[DFT-r2SCAN] Ta5V (P4/mmm, tetragonal), +3% uniaxial strain along [110]: min. optical phonon freq. at Γ (imag. as negative) = 52.05 cm^-1
[rVV10] AgAuN4Te2 (P-1, triclinic), -0.75% uniaxial strain along [010]: min. optical phonon freq. at Γ (imag. as negative) = 38.92 cm^-1
[MACE-MPA-0 (machine-learned potential)] CoPt4Ni (P4/mmm, tetragonal), +1.5% uniaxial strain along [100]: min. optical phonon freq. at Γ (imag. as negative) = 64.09 cm^-1
[DFT-r2SCAN] TiPt5P (P4/mmm, tetragonal), +0.75% shear strain between [110] and [001]: min. optical phonon freq. at Γ (imag. as negative) = 69.22 cm^-1
[DFT-r2SCAN] Sc6Sb2PS3 (C2/m, monoclinic): min. optical phonon freq. at Γ (imag. as negative) = 97.32 cm^-1
[vdW-DF3-opt1] PtCu2Al (F-43m, cubic): min. optical phonon freq. at Γ (imag. as negative) = 129.7 cm^-1
[DFT-PBEsol] TiMoWAl (P4mm, tetragonal): min. optical phonon freq. at Γ (imag. as negative) = 177.3 cm^-1, basal-plane ρe-ph at 300 K = 21.77 uOhm cm, phonon resistivity ρph parallel to c at T = 300 K = 53.17 uOhm cm, electron-phonon interaction constant lambda = 0.228, electron mean free path at 300 K = 6.665 nm
[DFT-r2SCAN] Zr2TaSn (Cmcm, orthorhombic): min. optical phonon freq. at Γ (imag. as negative) = 78.52 cm^-1
[DFT-HSE06] NiAs-type NbS (P63/mmc): min. optical phonon freq. at Γ (imag. as negative) = 152.6 cm^-1
[PET-OMat-S (machine-learned potential)] ScGaAlN3 (I4mm, tetragonal): min. optical phonon freq. at Γ (imag. as negative) = 98.51 cm^-1
[DFT-PBEsol] MgZnIn (P-62m, hexagonal): min. optical phonon freq. at Γ (imag. as negative) = 68.01 cm^-1
[MACE-MPA-0 (machine-learned potential)] Mn2CoAl (F-43m), -1% uniaxial strain along [001]: min. optical phonon freq. at Γ (imag. as negative) = 165.4 cm^-1
[DFT-r2SCAN] Pb2SnSe2Te (P-3m1, trigonal): min. optical phonon freq. at Γ (imag. as negative) = -37.15 cm^-1
[SOGGA] TiMoP2 (P-3m1): min. optical phonon freq. at Γ (imag. as negative) = 232.2 cm^-1
[rVV10] LaFBr2 (P63/mmc, hexagonal), +0.75% uniaxial strain along [11-20]: min. optical phonon freq. at Γ (imag. as negative) = 20.87 cm^-1
[PET-OMat-S (machine-learned potential)] CaHfPt2Sn (I-4m2, tetragonal), on the lattice of CaTiPt2Sn: min. optical phonon freq. at Γ (imag. as negative) = 83.93 cm^-1
[PET-OMat-S (machine-learned potential)] PtCo4Pd (P2/m, monoclinic): min. optical phonon freq. at Γ (imag. as negative) = 86.49 cm^-1
[DFT-PBEsol] VRu5 (Cmmm, orthorhombic), on the lattice of VNi5: min. optical phonon freq. at Γ (imag. as negative) = 226.2 cm^-1
[DFT-r2SCAN] Pd2LiCd5 (Cmmm, orthorhombic): min. optical phonon freq. at Γ (imag. as negative) = 27.23 cm^-1
[DFT-r2SCAN] Y2CuAgSn (Amm2, orthorhombic), at 2 GPa: min. optical phonon freq. at Γ (imag. as negative) = 75.32 cm^-1
[SG4] LaPt5Al2 (I4/mmm, tetragonal): min. optical phonon freq. at Γ (imag. as negative) = 71.45 cm^-1
[DFT-r2SCAN] CoPdNi4 (Cmmm), +0.75% biaxial strain in the (001) plane: min. optical phonon freq. at Γ (imag. as negative) = 146.8 cm^-1
[PET-OMAD-S (machine-learned potential)] wolframite-type magnesium tungstate, -1% biaxial strain in the (001) plane: min. optical phonon freq. at Γ (imag. as negative) = 97.57 cm^-1
[DFT-r2SCAN] Be2Zn2STe3 (Pmm2, orthorhombic): min. optical phonon freq. at Γ (imag. as negative) = 51.38 cm^-1, directionally averaged lattice thermal conductivity κL at 300 K = 9.343 W/m·K, mean κ_lat of the monoisotopic crystal at T = 300 K = 9.813 W/m·K